Calculated properties

At the rev-vdW-DF2 level, Pb3Si3C4Ge2 (P3m1) (on the lattice of Sn3Si3C4Ge2) shows a mean distance to the nearest neighbour of 2.129 Å and a mean distance from the Pb site to its first shell of neighbours of 2.205 Å. According to DFT-LDA, BaSrZrHfO₆ (Pmmm) (lattice parameters set to BaSrZrTiO₆ values) has a mean distance to the nearest neighbour of 2.170 Å and a mean distance from the Hf site to its 6 nearest neighbours of 2.004 Å. At the DFT (PBE) level, a nanosheet of TiPtS₂Te₂ (lattice parameters set to ZrPtS₂Te₂ values) shows a mean distance to the nearest neighbour of 2.495 Å, a height between the outermost atoms of 3.057 Å and a mean distance from the Ti site to its 6 nearest neighbours of 2.628 Å. According to r2SCAN meta-GGA, Ga₂PAs (P3m1) ((0001) in-plane biaxial strain of +4.5%, no out-of-plane cell relaxation) has a mean distance to the nearest neighbour of 2.434 Å, a shortest distance from Ga to its first shell of neighbours of 2.386 Å and a longest distance from Ga to its first shell of neighbours of 2.507 Å. At the DFT (PBEsol) level, NaSbTe₂ (R3̄m) (+3.6% strain along the [0001] axis, no transverse cell relaxation) shows a mean distance to the nearest neighbour of 3.127 Å, a shortest distance from Sb to its first shell of neighbours of 3.071 Å and a longest distance from Sb to its first shell of neighbours of 3.071 Å. At the DFT (PBEsol) level, InHgO (P4/mmm) (on the lattice of InNaO) shows a mean distance to the nearest neighbour of 2.271 Å and a mean distance from the Hg site to its 4 nearest neighbours of 2.367 Å. At the DFT (PBE) level, ZrVMn (Imma) (+1.5% uniaxial strain along [010], other dimensions held) shows a mean distance to the nearest neighbour of 2.659 Å, a shortest distance from Mn to its first shell of neighbours of 2.530 Å and a longest distance from Mn to its first shell of neighbours of 2.538 Å. At the DFT (PBEsol) level, In₂AlAsSb₂ (Cm) (lattice parameters set to In₂AlPSb₂ values) shows a mean distance to the nearest neighbour of 2.563 Å and a mean distance from the As site to its 4 nearest neighbours of 2.576 Å. At the DFT (PBE) level, a sheet of WMoTe2S2 (+2.4% biaxial strain in its plane) shows a mean distance to the nearest neighbour of 2.559 Å, a height between the outermost atoms of 3.418 Å, a shortest distance from S to its first shell of neighbours of 2.385 Å and a longest distance from S to its first shell of neighbours of 2.426 Å. According to PBE+D3(BJ), TiHf3Se4Te4 (P3m1) (on the lattice of TiPt3Se4Te4) has a mean distance to the nearest neighbour of 2.660 Å and a mean distance from the Hf site to its 6 nearest neighbours of 2.679 Å. According to DFT (PBEsol), a nanosheet of Sc₂PCl₂I (+1.5% in-plane biaxial strain) has a mean distance to the nearest neighbour of 2.579 Å, a height between the outermost atoms of 8.546 Å, a shortest distance from Cl to its first shell of neighbours of 2.522 Å and a longest distance from Cl to its first shell of neighbours of 2.531 Å. At the DFT (PBE) level, PbCdSeTe (R3m) (on the lattice of PbHgSeTe) shows a mean distance to the nearest neighbour of 3.032 Å and a mean distance from the Cd site to its 6 nearest neighbours of 3.017 Å. At the DFT-LDA level, PbSiO₃ (Pm3̄m) (lattice parameters set to PbGeO₃ values) shows a mean distance to the nearest neighbour of 2.062 Å and a mean distance from the Si site to its 6 nearest neighbours of 1.904 Å. According to DFT (PBEsol), Pb₂ZrSnO₆ (Amm2) ((001) in-plane biaxial strain of +2%, no out-of-plane cell relaxation) has a mean distance to the nearest neighbour of 2.155 Å, a shortest distance from Sn to its first shell of neighbours of 2.009 Å and a longest distance from Sn to its first shell of neighbours of 2.121 Å. According to r2SCAN meta-GGA, Cu2ZnSnSe4 (I-42m) (+2.4% biaxial strain in the (001) plane, other dimensions held) has a mean distance to the nearest neighbour of 2.479 Å, a shortest distance from Zn to its first shell of neighbours of 2.518 Å and a longest distance from Zn to its first shell of neighbours of 2.518 Å. At the DFT (PBEsol) level, a nanosheet of NbSeI₂ (remark: doubtful) shows a mean distance to the nearest neighbour of 2.558 Å.